compound, case, method, remark, result
amorphous InGaZnO4 with a low mass density of 5.53 g cm⁻³, "O atom (bonded to 1 In and 3 Zn; to 2 In and 2 Zn without the defect; 3.54 Å from the defect) at an O vacancy (charge +2; the missing O was bonded to 1 In and 3 Zn; nearest metals Zn at 2.1 Å, In at 2.2 Å, Zn at 2.7 Å, Zn at 2.8 Å and Ga at 3.3 Å)", r2SCAN, "such values missed their lab check; a learned potential made the glass; the sign means little, as η is near 1", oxygen-17 quadrupolar coupling C_Q 1.40 MHz; asymmetry η_Q of the quadrupole coupling tensor 0.90
amorphous InGaZnO_x (In/Ga/Zn molar ratio 2/3/1), "O atom (bonded to 1 In and 2 Ga; 2.82 Å from the defect) at interstitial H (charge +1; as a hydroxyl; nearest metals In at 2.7 Å, In at 2.8 Å, In at 2.9 Å, In at 2.9 Å and In at 3.0 Å)", LAK on r2SCAN geometries, such values missed their lab check; a learned potential made the glass, oxygen-17 quadrupolar coupling C_Q 4.97 MHz
amorphous InGaO_x (In/Ga = 2/1), "O atom (of a hydroxyl; neighbours In at 2.08 Å (which has 6 O), In at 2.18 Å (5 O); H at 0.995 Å; 1.0 Å from the defect) at interstitial H (charge -1; as a hydroxyl; nearest metals In at 2.5 Å, Ga at 2.5 Å, In at 2.6 Å, In at 2.6 Å and In at 2.9 Å)", r2SCAN, "such values missed their lab check; a learned potential made the glass; it may ionize in a larger cell; metals trap two of the electrons, and in HSE06 such forms are almost never as stable as charge +1; includes a lasting rearrangement of the glass", oxygen-17 quadrupolar coupling C_Q -4.08 MHz; asymmetry η_Q of the quadrupole coupling tensor 0.67
amorphous InGaZnO_x (In/Ga/Zn molar ratio 3/2/1), "O atom (bonded to 1 In, 1 Ga and 1 Zn; 3.28 Å from the defect) at interstitial H (charge -1; as H on metal; nearest metals In at 1.7 Å, In at 2.0 Å, Ga at 2.6 Å, Ga at 2.7 Å and Ga at 3.5 Å)", HSE06 on r2SCAN geometries, such values missed their lab check; a learned potential made the glass; usually not the lowest form at this charge, oxygen-17 quadrupolar coupling C_Q 4.32 MHz
amorphous InZnO_x (In/Zn = 5/1), "O atom (of a hydroxyl; neighbours In at 2.20 Å (which has 6 O), In at 2.23 Å (6 O), In at 2.29 Å (6 O); H at 0.995 Å; 1.0 Å from the defect) at interstitial H (charge +1; as a hydroxyl; nearest metals In at 2.6 Å, In at 2.7 Å, In at 2.7 Å, In at 2.8 Å and In at 3.0 Å)", r2SCAN, such values missed their lab check; a learned potential made the glass, oxygen-17 quadrupolar coupling C_Q -4.19 MHz; asymmetry η_Q of the quadrupole coupling tensor 0.60
amorphous In-Zn oxide (In:Zn = 1:2), "O atom (bonded to 1 In and 3 Zn at 1.94 to 2.14 Å) (the higher in coupling of 2 such), defect-free, quenched sample 2", HSE06 on r2SCAN geometries, such values missed their lab check; a learned potential made the glass, oxygen-17 quadrupolar coupling C_Q 3.26 MHz
amorphous In-Ga-Zn oxide (In:Ga:Zn = 1:3:6), "O atom (bonded to 1 In, 1 Ga and 1 Zn; 3.44 Å from the defect) at interstitial H (charge -1; as H on metal; nearest metals Ga at 1.6 Å, In at 2.4 Å, Zn at 2.9 Å, Ga at 2.9 Å and Ga at 3.0 Å)", HSE06 on r2SCAN geometries, such values missed their lab check; a learned potential made the glass; usually not the lowest form at this charge, oxygen-17 quadrupolar coupling C_Q 6.09 MHz
amorphous InGaZnO_x (In/Ga/Zn molar ratio 2/1/1), "O atom (bonded to 2 In and 1 Ga at 1.84 to 2.13 Å), defect-free, quenched sample 5", LAK on r2SCAN geometries, such values missed their lab check; a learned potential made the glass, oxygen-17 quadrupolar coupling C_Q 4.04 MHz
amorphous InGaZnO_x (In/Ga/Zn molar ratio 3/1/2), "O atom (bonded to 2 In and 1 Ga at 1.84 to 2.15 Å), defect-free, quenched sample 7", r2SCAN, such values missed their lab check; a learned potential made the glass, oxygen-17 quadrupolar coupling C_Q 3.57 MHz; asymmetry η_Q of the quadrupole coupling tensor 0.45
amorphous InGaZnO_x (In/Ga/Zn molar ratio 4/1/1), "O atom (bonded to 3 In at 2.05 to 2.07 Å), defect-free, quenched sample 4", LAK on r2SCAN geometries, such values missed their lab check; a learned potential made the glass, oxygen-17 quadrupolar coupling C_Q 5.59 MHz
amorphous In-Ga-Zn oxide (In:Ga:Zn = 1:1:2), "O atom (bonded to 2 In and 2 Zn; 2.98 Å from the defect) at an O vacancy holding two H (charge 0; as two H on metals; the missing O was bonded to 1 In and 3 Zn; nearest metals Zn at 1.8 Å, In at 2.1 Å, Zn at 2.1 Å, Zn at 2.6 Å and Zn at 3.5 Å)", HSE06 on r2SCAN geometries, such values missed their lab check; a learned potential made the glass, oxygen-17 quadrupolar coupling C_Q -3.50 MHz
amorphous In-Ga-Zn oxide (In:Ga:Zn = 5:1:6), "O atom (bonded to 1 In and 3 Zn; 4.00 Å from the defect) at interstitial H (charge -1; as a hydroxyl; nearest metals In at 2.5 Å, In at 2.6 Å, Zn at 2.6 Å, Zn at 2.7 Å and In at 2.9 Å)", LAK on r2SCAN geometries, "such values missed their lab check; a learned potential made the glass; it may ionize in a larger cell; metals trap two of the electrons, and in HSE06 such forms are almost never as stable as charge +1; includes a lasting rearrangement of the glass", oxygen-17 quadrupolar coupling C_Q -2.37 MHz
amorphous GaZnO_x (Ga/Zn = 2/1), "O atom (bonded to 3 Ga; 2.83 Å from the defect) at interstitial H (charge -1; as H on metal; nearest metals Ga at 1.6 Å, Zn at 1.8 Å, Ga at 2.9 Å, Ga at 3.2 Å and Zn at 3.2 Å)", HSE06 on r2SCAN geometries, such values missed their lab check; a learned potential made the glass; usually not the lowest form at this charge; includes a lasting rearrangement of the glass, oxygen-17 quadrupolar coupling C_Q 6.33 MHz
non-crystalline Ga2O3, "O atom (bonded to 3 Ga at 1.82 to 1.99 Å), defect-free, quenched sample 2", r2SCAN with semicore states, such values missed their lab check; a learned potential made the glass, oxygen-17 quadrupolar coupling C_Q 5.07 MHz
amorphous In-Ga-Zn oxide (In:Ga:Zn = 4:2:3), "O atom (bonded to 3 In and 1 Zn; 3.17 Å from the defect) at interstitial H (charge +1; as a hydroxyl; nearest metals Zn at 2.4 Å, In at 2.5 Å, Zn at 2.5 Å, In at 2.6 Å and In at 2.6 Å)", r2SCAN, such values missed their lab check; a learned potential made the glass, oxygen-17 quadrupolar coupling C_Q -3.74 MHz; asymmetry η_Q of the quadrupole coupling tensor 0.20
amorphous InGaO_x (In/Ga = 1/2), "O atom (bonded to 2 In and 2 Ga at 1.92 to 2.32 Å), defect-free, quenched sample 2", HSE06 on r2SCAN geometries, such values missed their lab check; a learned potential made the glass, oxygen-17 quadrupolar coupling C_Q 3.52 MHz
amorphous In-Zn oxide (In:Zn = 1:5), "O atom (bonded to 1 In and 3 Zn at 1.96 to 2.13 Å) (the lower in coupling of 2 such), defect-free, quenched sample 2", HSE06 on r2SCAN geometries, such values missed their lab check; a learned potential made the glass, oxygen-17 quadrupolar coupling C_Q -2.73 MHz
amorphous In-Ga-Zn oxide (In:Ga:Zn = 3:1:1), "O atom (bonded to 3 In and 1 Ga; 2.98 Å from the defect) at an O vacancy holding one H (charge -1; as H on metal; the missing O was bonded to 2 In and 1 Ga; nearest metals Ga at 1.9 Å, In at 2.2 Å, In at 2.5 Å, In at 3.5 Å and In at 3.7 Å)", LAK on r2SCAN geometries, "such values missed their lab check; a learned potential made the glass; it may ionize in a larger cell; metals trap two of the electrons, and in HSE06 such forms are almost never as stable as charge +1", oxygen-17 quadrupolar coupling C_Q -2.87 MHz
non-crystalline In2O3, "O atom (bonded to 4 In; 3.41 Å from the defect) at interstitial H (charge -1; as a hydroxyl; nearest metals In at 2.6 Å, In at 2.7 Å, In at 2.7 Å, In at 2.8 Å and In at 2.9 Å)", LAK on r2SCAN geometries, "such values missed their lab check; a learned potential made the glass; it may ionize in a larger cell; metals trap two of the electrons, and in HSE06 such forms are almost never as stable as charge +1", oxygen-17 quadrupolar coupling C_Q -1.55 MHz
amorphous InGaZnO_x (In/Ga/Zn molar ratio 2/2/1), "O atom (bonded to 2 In and 1 Ga; 2.99 Å from the defect) at interstitial H (charge -1; as H on metal; nearest metals In at 1.7 Å, In at 3.1 Å, In at 3.2 Å, Ga at 3.4 Å and Ga at 3.5 Å)", r2SCAN, such values missed their lab check; a learned potential made the glass; usually not the lowest form at this charge; includes a lasting rearrangement of the glass, oxygen-17 quadrupolar coupling C_Q 5.41 MHz; asymmetry η_Q of the quadrupole coupling tensor 0.56
amorphous In-Ga-Zn oxide (In:Ga:Zn = 10:1:1), "O atom (bonded to 2 In and 2 Zn; 2.55 Å from the defect) at interstitial H (charge -1; as a hydroxyl; nearest metals In at 2.5 Å, In at 2.6 Å, In at 2.8 Å, In at 2.8 Å and Zn at 3.4 Å)", r2SCAN, "such values missed their lab check; a learned potential made the glass; it may ionize in a larger cell; metals trap two of the electrons, and in HSE06 such forms are almost never as stable as charge +1", oxygen-17 quadrupolar coupling C_Q 1.71 MHz; asymmetry η_Q of the quadrupole coupling tensor 0.29
amorphous InGaO_x (In/Ga = 1/1), "O atom (bonded to 3 In and 1 Ga; 3.26 Å from the defect) at interstitial H (charge -1; as H on metal; nearest metals Ga at 1.6 Å, In at 1.9 Å, Ga at 2.7 Å, In at 2.9 Å and Ga at 3.0 Å)", HSE06 on r2SCAN geometries, "such values missed their lab check; a learned potential made the glass; usually not the lowest form at this charge; the sign means little, as η is near 1", oxygen-17 quadrupolar coupling C_Q -2.59 MHz
amorphous Ga-Zn oxide (Ga:Zn = 1:1), "O atom (bonded to 1 Ga and 3 Zn; 2.89 Å from the defect) at an O vacancy holding one H (charge +1; as H on metal; the missing O was bonded to 3 Ga; nearest metals Ga at 1.7 Å, Ga at 2.0 Å, Ga at 2.7 Å, Zn at 3.2 Å and Zn at 3.2 Å)", r2SCAN, such values missed their lab check; a learned potential made the glass, oxygen-17 quadrupolar coupling C_Q 2.89 MHz; asymmetry η_Q of the quadrupole coupling tensor 0.64
amorphous InGaZnO_x (In/Ga/Zn molar ratio 5/1/3), "O atom (bonded to 2 In, 1 Ga and 1 Zn; 3.60 Å from the defect) at interstitial H (charge -1; as a hydroxyl; nearest metals Ga at 2.4 Å, Ga at 2.6 Å, Zn at 2.6 Å, In at 2.7 Å and In at 2.8 Å)", HSE06 on r2SCAN geometries, "such values missed their lab check; a learned potential made the glass; it may ionize in a larger cell; metals trap two of the electrons, and in HSE06 such forms are almost never as stable as charge +1; includes a lasting rearrangement of the glass", oxygen-17 quadrupolar coupling C_Q 2.55 MHz
amorphous InGaZnO_x (In/Ga/Zn molar ratio 2/1/3), "O atom (neighbours Zn at 1.89 Å (which has 5 O), Ga at 1.92 Å (4 O), Zn at 1.97 Å (4 O), In at 2.45 Å (6 O); 3.93 Å from the defect) at an O vacancy (charge +2; the missing O was bonded to 2 In, 1 Ga and 1 Zn; nearest metals In at 2.2 Å, Ga at 2.3 Å, In at 2.3 Å, Zn at 2.9 Å and Zn at 3.4 Å)", HSE06 on r2SCAN geometries, such values missed their lab check; a learned potential made the glass; includes a lasting rearrangement of the glass, oxygen-17 quadrupolar coupling C_Q -1.85 MHz; asymmetry η_Q of the quadrupole coupling tensor 0.60
amorphous InGaZnO_x (In/Ga/Zn molar ratio 1/3/2), "O atom (bonded to 2 In, 1 Ga and 1 Zn at 1.87 to 2.36 Å), defect-free, quenched sample 5", r2SCAN, such values missed their lab check; a learned potential made the glass, oxygen-17 quadrupolar coupling C_Q -2.84 MHz; asymmetry η_Q of the quadrupole coupling tensor 0.68